{"compound": "monovacancy in HfO₂ (polar phase, CN = 4 site, Δμ(O) = −4.5 eV)", "method": "r2SCAN (Freysoldt)", "thermal ionization energy of the first trapped electron [eV]": 2.31, "optical depth of the first trapped electron [eV]": 3.47, "effective correlation energy U [eV]": 0.278, "E_bind [eV]": 0.000}